{"formula": "Si_2O≡Si dangling bond near the Si(001)/HfO2 interface", "case": "0.6 Å into the Si from interface 2, the lower (001) face of Si against HfO2, total charge 0, reaction: Si• + H2O → Si-OH + H", "xc": "r2SCAN+rVV10", "remark": "one path at one site in one model; the released atom ends up bonded, not free; not checked against measurements", "EFS − E(DB⁰) − E(H2O, gas) [eV]": -1.12}
{"formula": "a Ga dangling bond (backed by three N) near the interface of SiO2 on the polar faces of Al0.25Ga0.75N", "case": "0.6 Å into the Al0.25Ga0.75N from interface 1, the metal face, (0001), of Al0.25Ga0.75N against SiO2, total charge 0, reaction: among the atoms of Ga• + H2O, a step that breaks Ga-O and O-H and forms Al-O, Ga-H, Ga-O and Ga-O", "xc": "HSE06 hybrid DFT", "remark": "one path at one site in one model; an end point may not be fully relaxed; may include a change elsewhere in the stack; the end is hardly a minimum; the products have a lower arrangement; not checked against measurements", "EFS − E(DB⁰) − E(H2O, gas) [eV]": 0.48}